First-principles data

We ran r²SCAN on HSE06 geometries on N on O's site next to Si on Zr's site in monoclinic ZrO2 (space group P21/c) (charge +2, spin 1/2, on the O site with 3 Zr at a mean 2.09 Å, about C1 symmetry, nucleus: Zr with 7 O at 2.04 to 2.33 Å, 4.4 Å from the atom with the most spin) (remark: the isotropic part is numerically unsure by about 3 MHz; the isotropic part lacks core polarization; in a test radical the isotropic part was over 25% off the all-electron value) and found that its isotropic ⁹¹Zr hyperfine coupling a is -4.12 MHz.